Calculations on Sr2Ni3 (P-3m1, no. 164) with DFT-PBEsol yield an E_f of -0.08 eV per atom.
Calculations on La2CuSn6 (Amm2, no. 38) with DFT (r2SCAN) yield an E_f of -0.53 eV per atom.
Calculations on BaPdIrSi2 (I-4m2, no. 119) with SCAN+rVV10 yield an E_f of -0.76 eV per atom.
Calculations on LiAu4 (Immm, no. 71) with vdW-DF-cx yield an E_f of -0.20 eV per atom.